Compound, Symmetry, Case, Method, Result
WPd4, R-3m, -, GGA-PBEsol, cell volume per atom 14.7 Å³ per atom
orthorhombic Y4GeBiSe2, Cmmm, -, PET-OMAD-S (machine-learned potential), cell volume per atom 25.3 Å³ per atom
monoclinic HfRe2S3Se2Te, Cm, -0.8% biaxial strain parallel to (001), r2SCAN+rVV10, a-axis length 17.03 Å; lattice parameter b 3.317 Å; lattice parameter c 6.840 Å; crystal density 8.397 g/cc; average distance from each atom to its closest neighbor 2.466 Å; shortest Re–neighbor distance in the first coordination shell 2.350 Å
monoclinic Mg2HgS2Te, Cm, -, WC, heat of formation -0.95 eV per atom